First-principles data

Q: What does one-shot HSE06 on r2SCAN+rVV10 orbitals and geometries give for a free-standing (-101) film of 10 cation layers cut from monoclinic (P21/c) Hf0.5Zr0.5O2 (Hf and Zr in alternate planes, bare) (remark: not checked against measurements)?
A: The surface formation energy (mean of both faces) is 1.4 J/m2 and the relative energy ΔE referenced to monoclinic P21/c bulk is 306.7 meV per cation.

Task: estimate the r2SCAN+rVV10 result for an isolated slab with 5 metal-atom layers built from bulk P42/nmc HfO2 in the (101) orientation (indexed with a = 3.6 Å, b = 3.6 Å, c = 5.2 Å, coverage of 6 H2O per 45 Å² on each surface) (remark: this method missed its lab check).
Answer: surface formation energy (mean of both faces, relative to the crystal and free H2O at 0 K) -0.9 J/m2 and integral adsorption energy per H2O, starting from the uncovered film (negative for exothermic uptake) -1.125 eV

Q: What does one-shot HSE06 on r2SCAN+rVV10 orbitals and geometries give for a freestanding (-111)-oriented monoclinic ZrO2 (P21/c) thin film with a thickness of 5 cation layers (4 O per face in a 44 Å² surface unit cell, each replaced with 2 F) (remark: not checked against measurements)?
A: The surface formation energy (mean of both faces, relative to the crystal and free HF and H2O at 0 K) is -1.0 J/m2, the relative energy (references: monoclinic P21/c bulk, free HF and free H2O, 0 K) is -281.0 meV per cation, the reaction energy relative to the bare film per O replaced by 2 F, consuming HF and releasing H2O (negative if favorable) is -1.425 eV and the IE shift vs. bare film (from bulk E_v, avg. of both faces) is 2.60 eV.